Simulation summary

## Cu6Sr2P3 [P-62m]
r2SCAN results
average net Bader charge per Sr atom: 1.44 e
average net Bader charge per Cu atom: 0.07 e
average net Bader charge per P atom: -1.11 e

## ZrSnS3 [P21/m]
r2SCAN+rVV10 results
average net Bader charge per Zr atom: 2.16 e
average net Bader charge per Sn atom: 1.11 e
average net Bader charge per S atom: -1.09 e

## C3H7NO7Zn [P212121]
r2SCAN+rVV10 results
average net Bader charge per N atom: -0.64 e
average net Bader charge per H atom: 0.35 e
average net Bader charge per Zn atom: 1.44 e
average net Bader charge per C atom: 1.71 e
average net Bader charge per O atom: -1.20 e

## CrIn2F5 [C2/m]
r2SCAN+U+rVV10 results
average net Bader charge per In atom: 0.92 e
average net Bader charge per Cr atom: 2.06 e
average net Bader charge per F atom: -0.78 e

## C16H18N2O9 [P1]
r2SCAN+rVV10 results
average net Bader charge per C atom: 0.43 e
average net Bader charge per H atom: 0.40 e
average net Bader charge per O atom: -1.26 e
average net Bader charge per N atom: -1.37 e

## Dy2AlGe2 [P4/mbm]
r2SCAN results
average net Bader charge per Dy atom: 1.39 e
average net Bader charge per Al atom: 0.58 e
average net Bader charge per Ge atom: -1.68 e

## ZnCuCa2 [R3m]
r2SCAN+rVV10 results
average net Bader charge per Ca atom: 1.06 e
average net Bader charge per Cu atom: -1.17 e
average net Bader charge per Zn atom: -0.95 e

## Lu2Cu2In [P4/mbm]
r2SCAN results
average net Bader charge per Lu atom: 1.54 e
average net Bader charge per Cu atom: -1.18 e
average net Bader charge per In atom: -0.72 e

## Zn3CaSb3 [P63/m]
r2SCAN+rVV10 results
average net Bader charge per Ca atom: 1.45 e
average net Bader charge per Zn atom: 0.20 e
average net Bader charge per Sb atom: -0.69 e

## SnRb2As2S6 [P-3]
r2SCAN+rVV10 results
average net Bader charge per Rb atom: 0.83 e
average net Bader charge per Sn atom: 1.68 e
average net Bader charge per As atom: 0.82 e
average net Bader charge per S atom: -0.83 e

## Y2Ru3Al [P63/mmc]
r2SCAN results
average net Bader charge per Y atom: 1.55 e
average net Bader charge per Ru atom: -1.41 e
average net Bader charge per Al atom: 1.15 e

## SnGa2CaO6 [R-3]
r2SCAN results
average net Bader charge per Ca atom: 1.65 e
average net Bader charge per Ga atom: 1.95 e
average net Bader charge per Sn atom: 2.54 e
average net Bader charge per O atom: -1.35 e

## CoFe [C2/m]
r2SCAN results
average net Bader charge per Fe atom: 0.17 e
average net Bader charge per Co atom: -0.17 e

## GaAuV4N2 [P-6m2]
r2SCAN results
average net Bader charge per V atom: 1.28 e
average net Bader charge per Au atom: -0.92 e
average net Bader charge per Ga atom: -0.69 e
average net Bader charge per N atom: -1.76 e

## MgPd4Pt4 [I4/mmm]
r2SCAN results
average net Bader charge per Mg atom: 1.64 e
average net Bader charge per Pd atom: -0.13 e
average net Bader charge per Pt atom: -0.28 e

## ZnCeKSe3 [Cmcm]
r2SCAN+rVV10 results
average net Bader charge per K atom: 0.83 e
average net Bader charge per Ce atom: 1.80 e
average net Bader charge per Zn atom: 0.70 e
average net Bader charge per Se atom: -1.11 e

## Ce3AuS6 [Cmc21]
r2SCAN results
average net Bader charge per Ce atom: 1.96 e
average net Bader charge per Au atom: 0.19 e
average net Bader charge per S atom: -1.01 e

## Ni2MgAs2 [C2/m]
r2SCAN results
average net Bader charge per Mg atom: 1.63 e
average net Bader charge per Ni atom: -0.22 e
average net Bader charge per As atom: -0.60 e

## Cs2O3H [Fmmm]
r2SCAN results
average net Bader charge per Cs atom: 0.86 e
average net Bader charge per O atom: -0.73 e
average net Bader charge per H atom: 0.47 e

## MgB2O4 [Pbcn]
r2SCAN results
average net Bader charge per Mg atom: 1.78 e
average net Bader charge per B atom: 2.43 e
average net Bader charge per O atom: -1.66 e

## CuTiZr [P4/mmm]
r2SCAN results
average net Bader charge per Zr atom: 0.41 e
average net Bader charge per Ti atom: 0.81 e
average net Bader charge per Cu atom: -1.22 e

## CuRh4Zr3 [Pmmm]
r2SCAN results
average net Bader charge per Zr atom: 1.67 e
average net Bader charge per Rh atom: -1.22 e
average net Bader charge per Cu atom: -0.13 e

## C13H12N2O4S2 [P-1]
r2SCAN+rVV10 results
average net Bader charge per C atom: 0.36 e
average net Bader charge per H atom: 0.07 e
average net Bader charge per O atom: -1.06 e
average net Bader charge per N atom: -0.91 e
average net Bader charge per S atom: 0.25 e

## ZnCe2BaP4 [Cmcm]
r2SCAN+rVV10 results
average net Bader charge per Ba atom: 1.39 e
average net Bader charge per Ce atom: 1.71 e
average net Bader charge per Zn atom: 0.52 e
average net Bader charge per P atom: -1.33 e

## Ga2S3 [C2/m]
r2SCAN+rVV10 results
average net Bader charge per Ga atom: 1.33 e
average net Bader charge per S atom: -0.89 e

## Pt9LaCa2 [R-3m]
r2SCAN results
average net Bader charge per Ca atom: 1.43 e
average net Bader charge per La atom: 1.76 e
average net Bader charge per Pt atom: -0.51 e

## Sn6Mn6Sc [P6/mmm]
r2SCAN results
average net Bader charge per Sc atom: 1.49 e
average net Bader charge per Mn atom: 0.25 e
average net Bader charge per Sn atom: -0.50 e

## SrAs3F15 [P212121]
r2SCAN results
average net Bader charge per Sr atom: 1.80 e
average net Bader charge per As atom: 2.89 e
average net Bader charge per F atom: -0.70 e

## KPO3 [P21/c]
r2SCAN results
average net Bader charge per K atom: 0.89 e
average net Bader charge per P atom: 3.84 e
average net Bader charge per O atom: -1.58 e

## C12H8N2O7S [Cc]
r2SCAN+rVV10 results
average net Bader charge per C atom: 0.08 e
average net Bader charge per H atom: 0.13 e
average net Bader charge per O atom: -0.85 e
average net Bader charge per N atom: 0.37 e
average net Bader charge per S atom: 3.25 e

## Zn2Au [I4/mmm]
r2SCAN results
average net Bader charge per Au atom: -0.81 e
average net Bader charge per Zn atom: 0.40 e

## Fe2Ac2Ge2N [C2/m]
r2SCAN results
average net Bader charge per Ac atom: 1.71 e
average net Bader charge per Fe atom: 0.38 e
average net Bader charge per Ge atom: -1.27 e
average net Bader charge per N atom: -1.64 e